Calculated properties

reduced-density amorphous InGaZnO₄ (ρ = 5.24 g cm⁻³), O atom (bonded to 1 In, 1 Ga and 2 Zn; 2.36 Å from the defect) at an O vacancy (charge 0; the missing O was bonded to 2 Ga and 1 Zn; nearest metals Ga at 1.5 Å, Ga at 1.6 Å, Zn at 1.9 Å, Zn at 3.1 Å and Ga at 3.7 Å) / DFT-r2SCAN (remark: not checked against measurements; a learned potential made the glass; with the core hole its sign may differ) / initial-state ΔBE(O 1s) vs. the O mean in the defect-free film: 0.64 eV / initial-state oxygen 1s core-electron binding energy minus that of the same atom without the defect: 0.13 eV